DFT results

| crystal | system | method | remark | result |
|---|---|---|---|---|
| the reaction AlH(CH3)2Br* + TiBr3* → Al(CH3)2Br* + TiHBr3* on Al-terminated Al3Ti(110) | - | harmonic transition-state theory on rev-vdW-DF2 | this method missed its lab check on barriers; an adsorbate has partly split; the path may rise further; only an estimate, as no saddle converged; further bonds break past the saddle | log₁₀(k_−1/s⁻¹), reverse step, per site with θ = 1 for each reacting adsorbate, T = 300 °C 5.5 |
| RuOF* → RuF* + O* on Ru(0001) precovered with 3.9 O/nm² | 1.02 nm² cell | optB88-vdW//rev-vdW-DF2 | this method puts whole depositions too far uphill | energy change of the surface reaction, each species adsorbed on its own -0.19 eV |
| [Mn(NH3)2(H2O)4]²⁺ + NH3 ⇌ [Mn(NH3)3(H2O)3]²⁺ + H2O in water | - | PBE0-D3(BJ)/SMD//B3LYP-D4 with no outer waters | the same calculation in ωB97M-V/SMD missed its lab check; the method's mean absolute error on like measurements is 8.8 log units | log10 K_assoc at T = 25 °C 2.8 |
| the reaction Cu(C2H4)* → Cu* + C2H4* on Al-terminated θ-CuAl2(001) | - | rev-vdW-DF2 | this method puts whole depositions too far uphill; the surface itself rearranges | energy change of the surface reaction, each species adsorbed on its own -0.18 eV |